Calculated properties

| compound | symmetry | system | method | remark | result |
|---|---|---|---|---|---|
| ZrHg2Sb | I-4m2 | -0.8% biaxial strain in the (001) plane | LDA | - | electronic DOS in a window of about ±0.2 eV centered on the Fermi energy 0.484 states/eV per atom; Fermi-surface average of vF 4.542 10⁵ m/s; E(ε) − E(0) 1.286 meV per atom; direction-averaged in-plane stress σip (positive for tension) -1.449 GPa |
| Al2B4As3PSb2 | Cm, No. 8 | [010] axis strained uniaxially by +1.5% | PET-OMat-S (machine-learned potential) | - | E(ε) − E(0) 1.740 meV per atom; axial stress under uniaxial loading (tensile positive) 2.094 GPa |
| MoRu4Al3 | Cmmm, No. 65 | Cmmm ordered phase, 42% dissimilar pairs | SCAN+rVV10 | doubtful: it includes the strain energy of another functional's geometry | formation energy per atom -0.7 eV per atom |
| ordered In0.5Al0.5Se | I-42d, No. 122 | - | GW (G₀W₀@LDA) | - | calculated energy band gap 2.1 eV |